crystal, space group, system, theory, remark, formation energy [eV atom⁻¹], experimental value
Cs2Mg3N2Se, P6/mmm, -, MACE-MPA-0 (machine-learned potential), -, -0.23, -
MoSSe, P6₃mc, -, PET-OMat-S (machine-learned potential), doubtful: it includes the strain energy of another functional's geometry, -0.76, -
Sb4S3Te3, C2/m, -, PET-OMat-S (machine-learned potential), doubtful: it includes the strain energy of another functional's geometry, -0.13, -
ordered KGeBr₁.₅I₁.₅, Cm, -, PBE+D3(BJ), doubtful: it includes the strain energy of another functional's geometry, -1.15, -
Fe2Mo, P63/mmc, -, RPBE, doubtful: it includes the strain energy of another functional's geometry, 0.04, -
Ta₃Ni₄, R-3, -, LDA, doubtful: it includes the strain energy of another functional's geometry, -0.17, -
CuZnO₂, P4/mmm, -, MACE-MPA-0 (machine-learned potential), -, -0.98, -
Hg4S3Se, C2/m, -, PBE, -, 0.03, -
GeTe (germanium(II) telluride), P6₃/mmc, -, optB88-vdW, -, -0.06, GeTe (R3m): formation enthalpy = -7.8 kcal/mol (298 K)
GaAl₂As₃, Cm, "Cm ordering, 44% unlike pairs", r2SCAN+D3(BJ), doubtful: it includes the strain energy of another functional's geometry, -0.55, -
CrMnB₈, P2/m, -, PET-OMat-S (machine-learned potential), -, -0.28, -
Li₄Ti₃Cr₅O₁₆, Cm, -, PBE+U, -, -2.71, -
Ti₃MoN₂, C222, -, PET-OMat-S (machine-learned potential), -, -1.10, -
Pb₂WO₅, C2/m, -, PBE, doubtful: it includes the strain energy of another functional's geometry, -1.72, -
In5Al3N4P4, P3m1, -, PET-OMAD-S+D3(BJ) (machine-learned potential), -, -0.19, -
Ca₂TaTiO₆, Fm-3m, -, PBEsol, -, -3.09, -
Tl₂SnTe₃, C2/m, -, rev-vdW-DF2, -, -0.20, -
Ta₄CoNi₃Si₄, Pm, -, MACE-MPA-0 (machine-learned potential), -, -0.71, -
TiNiCuCd, P4mm, -, r2SCAN, doubtful: it includes the strain energy of another functional's geometry, -0.16, -
KTlBr₂, P-3m1, -, r2SCAN, -, -1.55, -
Sn₄C₃Ge, P-4m2, -, PBEsol, -, 0.73, -
hexagonal pentatantalum trisilicide, -, -, r2SCAN, doubtful: it includes the strain energy of another functional's geometry, -0.54, Ta5Si3 (I4/mcm): formation enthalpy = -334.7 kJ/mol (298 K)
La2YAlO6, Amm2, -, MACE-MPA-0 (machine-learned potential), -, -3.47, -
TaMoSe3Te, P3m1, -, PBE, doubtful: it includes the strain energy of another functional's geometry, -0.60, -